When the polar o-phase of HfO2 (Pca2_1) with Si substituting 6.25% of the cations and 1.56% of the O sites left vacant without charge compensation (relaxed lattice parameters and positions (zero stress), one Hf30Si2O63 SQS, no configurational averaging) is calculated with HSE06 hybrid DFT (remark: not checked against measurements), the one third of the trace of the static dielectric tensor at fixed strain is 22.5, the average high-frequency dielectric constant ε_∞ is 4.48, the static dielectric constant along the long a axis at fixed strain is 18.4, the low-frequency dielectric constant along [010], clamped cell is 24.5 and the κ along the polar axis c (static, fixed strain) is 24.5. When t-Hf0.25Zr0.75O2:Y (P42/nmc) with 12.5% Y on the cation sublattice and 3.12% charge-compensating V_O on the O sublattice (relaxed lattice parameters and positions (zero stress), one Zr21Hf7Y4O62 SQS, no configurational averaging) is calculated with DFT (PBEsol) (remark: the same calculation in r2SCAN+rVV10 missed its lab check; the tetragonal cell is distorted, and is tetragonal only on average), the one third of the trace of the static dielectric tensor at fixed strain is 35.3, the minimum principal value of the static relative permittivity tensor at fixed strain is 30.9, the intermediate principal low-frequency dielectric constant at constant strain, ionic plus electronic is 36.0 and the largest eigenvalue of the static dielectric tensor at fixed strain is 38.9. We ran DFT (PBEsol) on rutile TiO2 with 1 Ti replaced by B and 1 interstitial hydrogen in a supercell of 8 formula units (lowest-energy arrangement identified, unstressed, P1, a ≤ b in the ideal rutile setting, single-domain constant-strain response at 0 K) (remark: the same calculation in r2SCAN+rVV10 missed its lab check; the cell is polar, so this may be a frozen ferroelectric's response; undoped rutile TiO2 comes out much too soft) and found that its avg. static dielectric constant κ is 84.4, its static κ along the a axis is 79.8, its b-axis static dielectric constant is 92.7 and its static relative permittivity along the c axis is 80.6. We ran DFT-LDA on (In, Sb) co-doped rutile TiO2 with 1 In and 1 Sb on Ti sites in 8 formula units (lowest-energy configuration found, relaxed at zero stress, space group Cm, ideal rutile axes a ≤ b, single domain, clamped, 0 K) (remark: the same calculation in r2SCAN+rVV10 missed its lab check; the cell is polar, so this may be a frozen ferroelectric's response; undoped rutile TiO2 comes out much too soft) and found that its avg. static dielectric constant κ is 93.8, its static κ along the a axis is 81.0, its b-axis static dielectric constant is 81.0 and its static relative permittivity along the c axis is 119. When Ce-doped monoclinic ZrO2 (P21/c) with 6.25% of cation sites substituted (in-plane lattice fixed to the polar phase's (111) plane at -3% biaxial strain, most stable orientation of this phase, one Zr30Ce2O64 special quasirandom structure) is calculated with DFT-LDA (remark: not checked against measurements), the one third of the trace of the static dielectric tensor at fixed strain is 21.1, the ε_zz(0) at fixed strain, z along the film normal, long axis ≈55° and twofold axis ≈55° from z, z within its acute angle is 22.5, the average high-frequency dielectric constant ε_∞ is 5.54, the minimum principal value of the static relative permittivity tensor at fixed strain is 17.0, the intermediate principal low-frequency dielectric constant at constant strain, ionic plus electronic is 21.3 and the largest eigenvalue of the static dielectric tensor at fixed strain is 24.9. We ran r²SCAN+rVV10 on monoclinic Hf0.5Zr0.5O2 of space group P21/c doped with Al (3.12% of cation sites) and Sc (3.12% of cation sites), compensated by vacancies on 1.56% of O sites (relaxed lattice parameters and positions (zero stress), one Hf15Zr15AlScO63 SQS, no configurational averaging) and found that its one third of the trace of the static dielectric tensor at fixed strain is 18.3, its minimum principal value of the static relative permittivity tensor at fixed strain is 15.4, its intermediate principal low-frequency dielectric constant at constant strain, ionic plus electronic is 19.3 and its largest eigenvalue of the static dielectric tensor at fixed strain is 20.2. When tetragonal (P42/nmc) Hf0.5Zr0.5O2 with Gd on 12.5% of the cation sites and Ta on 12.5% of the cation sites (stress-free, one quasi-random Hf12Zr12Gd4Ta4O64 cell) is calculated with r2SCAN meta-GGA (remark: the same calculation in r2SCAN+rVV10 missed its lab check; the tetragonal cell is distorted, and is tetragonal only on average), the one third of the trace of the static dielectric tensor at fixed strain is 47.4, the minimum principal value of the static relative permittivity tensor at fixed strain is 23.1, the intermediate principal low-frequency dielectric constant at constant strain, ionic plus electronic is 47.0 and the largest eigenvalue of the static dielectric tensor at fixed strain is 72.0. When t-phase ZrO2 (space group P42/nmc) with 6.25 cation% Ce (relaxed lattice parameters and positions (zero stress), one Zr30Ce2O64 SQS, no configurational averaging) is calculated with r2SCAN meta-GGA (remark: the same calculation in r2SCAN+rVV10 missed its lab check), the one third of the trace of the static dielectric tensor at fixed strain is 55.5, the minimum principal value of the static relative permittivity tensor at fixed strain is 19.3, the intermediate principal low-frequency dielectric constant at constant strain, ionic plus electronic is 72.8 and the largest eigenvalue of the static dielectric tensor at fixed strain is 74.5. When rutile TiO2 with 2 Al for Ti and 1 O vacancy in 16 formula units (lowest arrangement found, (101) film at +2% biaxial strain, space group P1, the ideal rutile cell's axes, single domain at 0 K and fixed strain) is calculated with r²SCAN+rVV10 with PBEsol's Born charges and ε∞ (remark: this method missed its lab check; the rutile cell can't hold a distortion that may lower it; for one orientation of the dopants; the cell is polar, so this may be a frozen ferroelectric's response; undoped rutile TiO2 comes out much too soft), the avg. static dielectric constant κ is 118, the total (electronic + ionic) out-of-plane dielectric constant is 164, the static κ along the a axis is 84.5, the b-axis static dielectric constant is 92.8 and the static relative permittivity along the c axis is 177. When t-Hf0.5Zr0.5O2:Sc (P42/nmc) with 6.25% Sc on the cation sublattice and 1.56% charge-compensating V_O on the O sublattice (in-plane lattice fixed to the polar phase's (001) plane at -2% biaxial strain, most stable orientation of this phase, one Hf15Zr15Sc2O63 special quasirandom structure) is calculated with DFT-LDA (remark: the same calculation in r2SCAN+rVV10 missed its lab check), the one third of the trace of the static dielectric tensor at fixed strain is 36.4, the static relative permittivity perpendicular to the film plane, strain held fixed, 4-fold axis lying in the plane is 47.3, the minimum principal value of the static relative permittivity tensor at fixed strain is 20.3, the intermediate principal low-frequency dielectric constant at constant strain, ionic plus electronic is 40.1 and the largest eigenvalue of the static dielectric tensor at fixed strain is 48.7. We ran DFT (PBEsol) on tetragonal (P42/nmc) Hf0.5Zr0.5O2 co-doped with 3.12 at.% Y and 3.12 at.% Ta (cation basis) (relaxed lattice parameters and positions (zero stress), one Hf15Zr15YTaO64 SQS, no configurational averaging) (remark: the same calculation in r2SCAN+rVV10 missed its lab check; functionals disagree widely) and found that its one third of the trace of the static dielectric tensor at fixed strain is 83.0, its minimum principal value of the static relative permittivity tensor at fixed strain is 19.5, its intermediate principal low-frequency dielectric constant at constant strain, ionic plus electronic is 109.0 and its largest eigenvalue of the static dielectric tensor at fixed strain is 120.5. When t-HfO2:Al (P42/nmc) with 6.25% Al on the cation sublattice and 1.56% charge-compensating V_O on the O sublattice (relaxed lattice parameters and positions (zero stress), one Hf30Al2O63 SQS, no configurational averaging) is calculated with DFT (PBEsol) (remark: the same calculation in r2SCAN+rVV10 missed its lab check; the tetragonal cell is distorted, and is tetragonal only on average), the one third of the trace of the static dielectric tensor at fixed strain is 31.0, the minimum principal value of the static relative permittivity tensor at fixed strain is 22.5, the intermediate principal low-frequency dielectric constant at constant strain, ionic plus electronic is 33.2 and the largest eigenvalue of the static dielectric tensor at fixed strain is 37.4. We ran r²SCAN+rVV10 on t-phase Hf0.5Zr0.5O2 (space group P42/nmc) with 37.5 cation% Sn (relaxed lattice parameters and positions (zero stress), one Sn12Hf10Zr10O64 SQS, no configurational averaging) (remark: this method missed its lab check; the tetragonal cell is distorted, and is tetragonal only on average; the cell is held, and may deform if free; linear only in small fields) and found that its one third of the trace of the static dielectric tensor at fixed strain is 43.1, its minimum principal value of the static relative permittivity tensor at fixed strain is 15.6, its intermediate principal low-frequency dielectric constant at constant strain, ionic plus electronic is 48.3 and its largest eigenvalue of the static dielectric tensor at fixed strain is 65.6. When the 8-formula-unit SrHfO3 perovskite supercell with 6 Ba substituted for Sr (one quasi-random cell, stress-free, space group Pmma, pseudocubic axes a ≤ b ≤ c, single domain at 0 K and fixed strain) is calculated with DFT-LDA (remark: the same calculation in r2SCAN+rVV10 missed its lab check; its symmetry isn't settled), the avg. static dielectric constant κ is 38.5, the static κ along the a axis is 40.7, the b-axis static dielectric constant is 41.5 and the static relative permittivity along the c axis is 33.4. We ran DFT-LDA on Al-substituted polar orthorhombic Hf0.5Zr0.5O2 with Al on 6.25% of cation sites and 1.56% of the O sites vacant to compensate it ((001) film, equibiaxial strain -1%, one SQS realization, cell contents Hf15Zr15Al2O63) (remark: not checked against measurements) and found that its one third of the trace of the static dielectric tensor at fixed strain is 23.9, its clamped out-of-plane dielectric constant of the film (static) is 27.5, its average high-frequency dielectric constant ε_∞ is 5.22, its static dielectric constant along the long a axis at fixed strain is 19.9, its low-frequency dielectric constant along [010], clamped cell is 24.3 and its κ along the polar axis c (static, fixed strain) is 27.5. When Hf0.75Zr0.25O2:Sc (6.25 cat%) in the monoclinic P21/c phase with compensating V_O on 1.56% of sites (relaxed lattice parameters and positions (zero stress), one Hf23Zr7Sc2O63 SQS, no configurational averaging) is calculated with DFT (PBEsol), the one third of the trace of the static dielectric tensor at fixed strain is 18.5, the minimum principal value of the static relative permittivity tensor at fixed strain is 15.5, the intermediate principal low-frequency dielectric constant at constant strain, ionic plus electronic is 19.2 and the largest eigenvalue of the static dielectric tensor at fixed strain is 20.9. When polar orthorhombic HfO2 (space group Pca2_1) with 3.12% of the cations replaced by Gd and 3.12% by Nb (relaxed lattice parameters and positions (zero stress), one Hf30GdNbO64 SQS, no configurational averaging) is calculated with HSE06 hybrid DFT, the one third of the trace of the static dielectric tensor at fixed strain is 21.6, the static dielectric constant along the long a axis at fixed strain is 19.0, the low-frequency dielectric constant along [010], clamped cell is 23.5 and the κ along the polar axis c (static, fixed strain) is 22.3. We ran r²SCAN+rVV10 with PBEsol's Born charges and ε∞ on TiO2 (anatase) (film orientation: (001), biaxial strain: 0%, space group: I41/amd, axes: ideal anatase cell with a ≤ b, single domain, fixed strain, 0 K) (remark: this method missed its lab check) and found that its avg. static dielectric constant κ is 47.7, its total (electronic + ionic) out-of-plane dielectric constant is 27.8, its static κ along the a axis is 57.7, its b-axis static dielectric constant is 57.7 and its static relative permittivity along the c axis is 27.8. We ran r²SCAN+rVV10 on HfO2:Zn (9.38 cat%) in the monoclinic P21/c phase with compensating V_O on 4.69% of sites (relaxed lattice parameters and positions (zero stress), one Hf29Zn3O61 SQS, no configurational averaging) and found that its one third of the trace of the static dielectric tensor at fixed strain is 16.9, its minimum principal value of the static relative permittivity tensor at fixed strain is 14.9, its intermediate principal low-frequency dielectric constant at constant strain, ionic plus electronic is 17.7 and its largest eigenvalue of the static dielectric tensor at fixed strain is 18.0. We ran DFT (PBEsol) on monoclinic (P21/c) Hf0.5Zr0.5O2 with Sc on 12.5% of the cation sites and compensating vacancies on 3.12% of the O sites (clamped to the polar phase's (111) plane at +2% biaxial strain, in its own lowest orientation, one quasi-random Hf14Zr14Sc4O62 cell) (remark: not checked against measurements) and found that its one third of the trace of the static dielectric tensor at fixed strain is 20.1, its static ε^S_33 in the film frame, long axis at ~55° and twofold axis at ~55° to the film normal, normal within the obtuse monoclinic angle is 21.1, its average high-frequency dielectric constant ε_∞ is 5.18, its minimum principal value of the static relative permittivity tensor at fixed strain is 17.3, its intermediate principal low-frequency dielectric constant at constant strain, ionic plus electronic is 21.4 and its largest eigenvalue of the static dielectric tensor at fixed strain is 21.6. We ran r²SCAN+rVV10 on Ti-doped monoclinic HfO2 (P21/c) with 3.12% of cation sites substituted (relaxed lattice parameters and positions (zero stress), one Hf31TiO64 SQS, no configurational averaging) and found that its one third of the trace of the static dielectric tensor at fixed strain is 17.9, its minimum principal value of the static relative permittivity tensor at fixed strain is 14.5, its intermediate principal low-frequency dielectric constant at constant strain, ionic plus electronic is 18.7 and its largest eigenvalue of the static dielectric tensor at fixed strain is 20.6. When polar orthorhombic (Pca21) ZrO2 with Sr on 3.12% of the cation sites and compensating vacancies on 1.56% of the O sites ((111) film at -2% biaxial strain, one quasi-random Zr31SrO63 cell) is calculated with DFT-LDA (remark: not checked against measurements), the one third of the trace of the static dielectric tensor at fixed strain is 24.1, the clamped out-of-plane dielectric constant of the film (static) is 25.4, the average high-frequency dielectric constant ε_∞ is 5.44, the static dielectric constant along the long a axis at fixed strain is 20.4, the low-frequency dielectric constant along [010], clamped cell is 24.6 and the κ along the polar axis c (static, fixed strain) is 27.4. We ran DFT-LDA on (In, Mo) co-doped rutile TiO2 with 2 In and 1 Mo on Ti sites in 8 formula units (most stable configuration found, fully relaxed cell, orthorhombic Imm2, parent rutile axes with a ≤ b, monodomain, constant strain, T = 0 K) (remark: the same calculation in r2SCAN+rVV10 missed its lab check; the cell is polar, so this may be a frozen ferroelectric's response; undoped rutile TiO2 comes out much too soft) and found that its avg. static dielectric constant κ is 59.6, its static κ along the a axis is 61.1, its b-axis static dielectric constant is 61.1 and its static relative permittivity along the c axis is 56.7. When monoclinic Hf0.5Zr0.5O2 of space group P21/c doped with Al (6.25% of cation sites) and Ce (3.12% of cation sites), compensated by vacancies on 1.56% of O sites (relaxed lattice parameters and positions (zero stress), one Zr15Hf14Al2CeO63 SQS, no configurational averaging) is calculated with r2SCAN meta-GGA, the one third of the trace of the static dielectric tensor at fixed strain is 19.6, the minimum principal value of the static relative permittivity tensor at fixed strain is 16.8, the intermediate principal low-frequency dielectric constant at constant strain, ionic plus electronic is 20.7 and the largest eigenvalue of the static dielectric tensor at fixed strain is 21.2.